{"formula": "clean W(110) compared with amorphous SiO2 with an OH density of 4.1 nm⁻²", "case": "initial uptake of (cyclopentadienyl)tris(dimethylamido)hafnium after the inhibitor trimethoxy(phenyl)silane (100 Pa; a layer with a one-molecule gap in each cell wherever it stays), at 10 Pa precursor", "xc": "transition-state theory on rev-vdW-DF2//r2SCAN+rVV10 (no better than guessing on published processes)", "remark": "this method missed its lab check on sticking probabilities; first steps on ideal surfaces, not a film's selectivity; one patch of a glass that a learned potential made; the slab has a lower form; this approach missed its lab check on selectivity; uptake on W(110) may be too high", "log10(R_W(110)/R_SiO2) for uptake at 150 °C": 0.0, "log10(R_W(110)/R_SiO2) for uptake at 250 °C": -0.6, "log10(R_W(110)/R_SiO2) for uptake at 350 °C": -2.1}